| Formula | Space group | System | Functional | Remark | Result |
|---|---|---|---|---|---|
| hydroxylated monoclinic HfO2(001), with 7.6 bridging OH per nm² | - | band of the antisymmetric Hf-O stretch of OH bonded to two Hf (3 modes per cell) at the reacting site before the step O-H* + (O)2HfCl2* → (O)3HfCl* + HCl (earlier: HfCl4 binds at O-H and loses Cl as HCl, then the grafted group loses Cl as HCl to another O-H; one surface proton had also moved), 1.1 nm² cell | r²SCAN+rVV10 | less sure, as it couples to atoms that were held | portion of the band attributable to the stated motion 52 % |
| SiC (polytype 4H, P63mc) with 7.6×10²⁰ cm⁻³ of Tl impurities at 1.56% occupancy of the Si sublattice | - | neutral impurity under periodic boundary conditions, hexagonal-layer site surrounded by 4 C, site-symmetry group 3m, cell held at the undoped r2SCAN lattice, without spin-orbit coupling | HSE06 on r²SCAN geometries | not checked against measurements; another form is close in energy, and other methods may prefer it | net magnetic moment per dopant 1 Bohr magnetons; spin magnetic moment at the Tl site 0.07 Bohr magnetons; magnetization on the sites adjacent to Tl 0.29 Bohr magnetons |
| step CH₃CH₂OH* + F* → CH₃CH₂O* + HF* on Rh(111) with a preadsorbed F coverage of 9.9 nm⁻² | - | periodic surface cell of 1.01 square nanometres | RPBE//rev-vdW-DF2 | not checked against measurements; an adsorbed state may be short-lived | energy of reaction with all species adsorbed separately -0.23 eV |
| amorphous In-Ga oxide (In:Ga = 1:5) | - | Ga atom (neighbours O at 1.87, 1.93, 1.97 and 2.02 Å; H at 1.67 Å; nearest metal Ga at 2.82 Å; 1.67 Å from the defect) at an O vacancy with two H 3.9 and 4.1 Å away (charge 0; as two H on metals; the missing O was bonded to 3 Ga; the metals nearest to the vacant site are Ga at 2.1 Å, Ga at 2.1 Å, Ga at 2.8 Å, Ga at 2.9 Å and Ga at 2.9 Å) | LAK on r²SCAN geometries | such values missed their lab check; a learned potential made the glass; includes a lasting rearrangement of the glass | ⁷¹Ga quadrupole coupling C_Q (eQV_zz/h) 17.7 MHz; η (EFG) 0.54 |
| Ta2C | P-3m1 | interstitial Cl, another low site, Cl takes a site of C and pushes that atom out, Cl next to 6 Ta, host C displaced off the lattice sites, 0.01 Å from the nearest ideal C site | DFT (r2SCAN) | not checked against measurements; the lowest interstitial has a host atom off its site, which may take a high barrier to reach | energy relative to r2SCAN's most stable site (Cl next to 6 Ta, host C displaced off the lattice sites), without zero-point energy 0.03 eV |
| quartz (silica) | P3₂21 | zirconium–zirconium complex (Zr(Si)–Zr(Si)), charge +1, spin 1/2, about C1 symmetry, nucleus: Si with 4 O at 1.60 to 1.62 Å, 3.26 Å from the atom with the most spin | DD-PBE0 on HSE06 geometries | - | spin-up minus spin-down electron count in the atom's Voronoi cell 0.000 electrons |
| O vacancy with 2 of its neighboring O swapped for 2 N, near the a-HfO₂/a-In₃GaZn₂O₈ interface | - | depth in a-In₃GaZn₂O₈ = 0.5 Å, relative to interface 1 | hybrid DFT (HSE06) | one site in one model; a lower structure may be missing; involves a charge at which two N have bonded as N2 or its anion; the defect moves or rebonds away from this site; not checked against measurements | energy of the passivating reaction with atom exchange against N₂ and O₂ molecules (negative when exothermic), Fermi level mid-gap in amorphous In₃GaZn₂O₈ 2.83 eV |
| cubic Ag (silver) | Fm-3m | unsupported 0.71-nm-thick nanosheet with (111) faces, made, 3-atomic-layer slab, ordered N adsorption on the top side at a coverage of 6.9 × 10¹⁴ atoms/cm², conduction along [1-21] at 300 K | PBEsol on rescaled r²SCAN geometries | not checked against measurements | ballistic-limit G/W (chemical potential shift Δμ = -0.2 eV) 5.22 G₀/nm; ballistic-limit G/W (chemical potential shift Δμ = -0.1 eV) 5.49 G₀/nm; ballistic-limit G/W (chemical potential shift Δμ = +0.1 eV) 3.45 G₀/nm; ballistic-limit G/W (chemical potential shift Δμ = +0.2 eV) 3.43 G₀/nm |
| reaction Me-amd* → CH3NC(CH3)NCH2* + H* on Ru(10-15) precovered with 17.7 Si per nm² | - | 1.35 nm² cell, Me-amd: N,N'-dimethylacetamidinate | optB88-vdW//rev-vdW-DF2 | the same calculation in rev-vdW-DF2 missed its lab check on clean surfaces' barriers; an adsorbed state may be short-lived; the surface itself rearranges; the layer rearranges into a lower form than its reference; the layer is metastable; a lower path, on which other bonds change too, may exist | reverse barrier height, E_b,rev, from products at infinite separation on the surface 2.20 eV |
| Ta at the Σ3 (112)[1-10] symmetric tilt grain boundary (coherent twin) in bcc W | - | substitutional at W site, 8.13 solute atoms/nm² | DFT (r2SCAN) | the solute's site lies off the boundary plane | shortest Ta-Ta contact 2.74 angstrom; minimum Ta-W distance 2.82 angstrom; net Bader charge of the Ta solute atom 0.67 e; expansion normal to the boundary relative to the clean boundary 0.09 angstrom |
| [Hg(C₂H₇NO)₂]²⁺(aq) | - | roughly seesaw, singlet, ligand bound by 2 alcohol OH and 2 amine N, protonated at coordinated alcohol O ×2; ligand, in any protonation state: ethanolamine | ωB97M-V/SMD//B3LYP-D4 with no outer waters | - | IAO-derived charge on the mercury atom 1.34 e; mean intrinsic atomic orbital charge per ethanolamine ligand 0.33 e; IAO charge on the most positive H 0.421 e |
| α-gallium oxide | - | gallium-site copper, charge q = 0, 2S = 2, n_def = 1×10²⁰ cm⁻³, direction-averaged | PBEsol (partly with r²SCAN force constants) + T-matrix and Boltzmann transport | the same calculation in r2SCAN missed its lab check; leaves out scattering by the defect's spin or reorientation | lattice thermal conductivity (LTC) at T = 200 K 25.6 W/m·K; lattice thermal conductivity (LTC) at T = 400 K 10.8 W/m·K; lattice thermal conductivity (LTC) at T = 600 K 7.00 W/m·K |